DFT results

Compound; Space group; System; Theory; Remark; Result
gaseous [(CuI)2]⁺; -; doublet, cation of: copper monoiodide dimer; ωB97X-D3(BJ); -; "harmonic wavenumber (mode 1 of 6 in ascending order) 26 cm-1; harmonic wavenumber (mode 2 of 6 in ascending order) 81 cm-1; harmonic wavenumber (mode 3 of 6 in ascending order) 161 cm-1; harmonic wavenumber (mode 4 of 6 in ascending order) 207 cm-1; harmonic wavenumber (mode 5 of 6 in ascending order) 225 cm-1; harmonic wavenumber (mode 6 of 6 in ascending order) 250 cm-1"
alpha-quartz SiO2; P3221; vacancy of Si next to interstitial H, charge -3, atom: Si with 5 O at 1.63 to 1.84 Å, 1.8 Å from the defect; r2SCAN ΔSCF; "such values missed their lab check; an unsure alignment; the frozen core may make Si's shifts 10 to 20% too large"; "core-level Si 2p binding-energy shift (relative to the perfect crystal) -2.11 eV; initial-state part of the Si 2p shift (relative to the perfect crystal) -1.91 eV"
the gas-phase ligand exchange MoCl5 + Si2H6 → MoHCl4 + SiH3SiH2Cl; -; -; r2SCAN-D4//ωB97X-D3(BJ); not checked against measurements; reaction enthalpy at 298 K -15.3 kJ/mol
zinc-blende SiGe; F-43m; complex formed by a H interstitial defect and a Sn-on-Ge substitution, an ordered alloy, charge -1, C3v symmetry, local vibrational mode: the 2nd highest of 4, a bend or wag of H across its bond to Si, 2-fold degenerate; RPBE at r2SCAN's lattice; the cell may be too small; harmonic wavenumber (64-site cell, one k-point) 778 cm-1